| compound | system | functional | remark | result |
|---|---|---|---|---|
| splitting of Al(CH3)3* into Al(CH3)2* and CH3* on the aluminum-terminated (001) face of theta-CuAl2 after preadsorption of 21.9 copper atoms per square nanometer | supercell area of 1.46 nm² | rev-vdW-DF2 | the layer has a lower arrangement that the search missed; the barrier may be too high, as the path starts above the reactants' lowest state; the surface itself rearranges; counts from the reactant's rearranged layer; the top may be too high, as its layer is in a higher form than the reactant's; the layer is metastable | d(Al–C) at the transition state for the bond being cleaved 2.68 angstrom; ν‡ (magnitude of the imaginary frequency, fixed slab) 93 cm^-1; net Bader charge of the adsorbate at the transition state 0.32 e; ZPE correction to E_a,fwd 0.00 eV |
| reaction Al(CH3CH(CH2)CH3)3Br* + TiBr3* → Al(CH3CH(CH2)CH3)2Br* + Ti(CH3CH(CH2)CH3)Br3* on Al-terminated γ-TiAl(110) | - | rev-vdW-DF2 | - | d(Al–C) at the transition state for the bond being cleaved 3.02 angstrom; C-Ti bond length in the transition state (forming bond) 3.27 angstrom; ν‡ (magnitude of the imaginary frequency, fixed slab) 51 cm^-1; net Bader charge of the adsorbate at the transition state -1.83 e; ZPE correction to E_a,fwd 0.02 eV |
| Al(CH3)F* → AlF* + CH3* on Al/Ni-terminated NiAl(110) | - | rev-vdW-DF2 | - | d(Al–C) at the transition state for the bond being cleaved 2.99 angstrom; ν‡ (magnitude of the imaginary frequency, fixed slab) 92 cm^-1; net Bader charge of the adsorbate at the transition state 0.07 e; ZPE correction to E_a,fwd -0.03 eV |
| the reaction Al(CH3)ClF* → AlClF* + CH3* on Al/Rh-terminated RhAl(110) | - | rev-vdW-DF2 | - | d(Al–C) at the transition state for the bond being cleaved 2.61 angstrom; ν‡ (magnitude of the imaginary frequency, fixed slab) 59 cm^-1; net Bader charge of the adsorbate at the transition state 0.08 e; ZPE correction to E_a,fwd -0.01 eV |
| the reaction AlH(CH3)F* → AlHF* + CH3* on Al-terminated Al3Ta(110) | - | rev-vdW-DF2 | - | d(Al–C) at the transition state for the bond being cleaved 3.01 angstrom; ν‡ (magnitude of the imaginary frequency, fixed slab) 101 cm^-1; net Bader charge of the adsorbate at the transition state -1.08 e; ZPE correction to E_a,fwd -0.06 eV |
| Al(CH3)3Br* → Al(CH3)2Br* + CH3* on Al/Sc-terminated Al3Sc(111) | - | rev-vdW-DF2 | an earlier saddle may be higher | d(Al–C) at the transition state for the bond being cleaved 2.96 angstrom; ν‡ (magnitude of the imaginary frequency, fixed slab) 17 cm^-1; net Bader charge of the adsorbate at the transition state -0.83 e; ZPE correction to E_a,fwd 0.01 eV |
| decomposition of surface-bound Al(C2H5)Br2 to surface-bound AlBr2 and C2H5 on aluminum-terminated Al3Ti(110) | - | rev-vdW-DF2 | - | d(Al–C) at the transition state for the bond being cleaved 2.12 angstrom; ν‡ (magnitude of the imaginary frequency, fixed slab) 48 cm^-1; net Bader charge of the adsorbate at the transition state -1.14 e; ZPE correction to E_a,fwd -0.02 eV |